Simulation summary

[PBEsol] perovskite LaLuO3, biaxially strained by +2% in the (001) plane, cell otherwise fixed: static dielectric constant κ = 38.6 [observed: unstrained LaLuO3 (perovskite, Pnma): static permittivity 22 (single crystal)]
[LDA] monoclinic RuAlO4 (P2_1/c) (remark: doubtful): cell volume per atom = 9.5 A^3/atom
[GW (G0W0 from r2SCAN)] trigonal ZnHfN2 (P3m1), uniaxially strained by +3% along [0001]: calculated E_g (direct) = 3.295 eV
[LDA+SOC] trigonal AuSnAs (P3m1) (remark: doubtful: it includes the strain energy of another functional's geometry): enthalpy of formation = -0.05 eV/atom